trigonal CdNb2O6 (cadmium metaniobate) [P-3, trigonal] | HSE (remark: without LO-TO splitting) | top optical phonon: 789 cm⁻¹
Na2Pt(BO3)2 [R-3] | HSE | calculated band gap: 3.91 eV
CsPd2Bi2 [C2/m] | a learned potential, harmonic, on a structure that the potential relaxed and DFT didn't | lowest optical phonon at Γ (negative if imaginary) by a learned potential: 28 cm⁻¹ | highest phonon at Γ without the LO shift by a learned potential: 181 cm⁻¹ | lowest phonon among the waves that double the cell (negative if imaginary) by a learned potential: 15 cm⁻¹ | top of the phonon spectrum by a learned potential: 181 cm⁻¹
orthorhombic Li2Si2O5 (lithium disilicate) [Ccc2, orthorhombic] | r²SCAN+rVV10 | density: 2.48 g/cm³ | energy above competing phases: 1 meV/atom | cohesive energy: 5.87 eV/atom [observed: density 2.454 g/cm³ (orthorhombic)]
LaNbO4 [C2/c], temperature: 300 | Boltzmann equation in PET-MAD, on a structure that the potential relaxed and DFT didn't | share of the lattice thermal conductivity that is tunnelling between modes at 300 K by the Boltzmann equation in a learned potential: 13 % | share of the heat-carrying phonons' scattering that is by four-phonon collisions at 300 K by the Boltzmann equation in a learned potential: 10 % | free path beyond which half of the heat is carried at 300 K by the Boltzmann equation in a learned potential: 8.8 nm
cubic CsAgPdCl6 [F-43m, cubic] | HSE | volume: 28.6 Å³ per atom
tetragonal CaCl2F12 [P4/nbm, tetragonal] | r²SCAN | calculated band gap: 2.87 eV
tetragonal HfRh2Pt [P4/mmm, tetragonal] | r²SCAN | net moment: 0.00 μB per atom
trigonal Bi2Ga3Te6 [P-3m1, trigonal] | r²SCAN+rVV10 | volume: 32.8 Å³ per atom
orthorhombic TiNbB4 [Immm, orthorhombic] | r²SCAN | energy of formation: -0.95 eV per atom
hexagonal BiAlTeO6 [P6322, hexagonal] | HSE | net moment: 0.00 μB per atom
tetragonal HfTiZn2Al4 [P4/mmm, tetragonal] | r²SCAN | resistivity at 300 K of a square wire 8 nm wide in r2SCAN: 21.7 μΩ cm | thermal conductivity of the electrons at 300 K: 102 W/(m K)
trigonal Zr3Os2Pt [P-3m1, trigonal] | GGA-PBE | density: 13.00 g/cm³ | energy above competing phases: 117 meV/atom | cohesive energy: 7.44 eV/atom | states at Fermi level: 0.70 per eV per atom
triclinic La2IO6Cl [P1, triclinic] | r²SCAN | calculated least direct gap: 3.45 eV
tetragonal BaIr2P2 [I4/mmm, tetragonal] | r²SCAN | width of the hyperbolic range of photon energy: 0.00 eV | chroma C*: 5 | lightness L*: 67 | redness a*: 1 | yellowness b*: 5 | least plasma energy over polarisations: 4.11 eV
trigonal BaAg2MgV2O8 [P-3, trigonal] | HSE | calculated least direct gap: 4.54 eV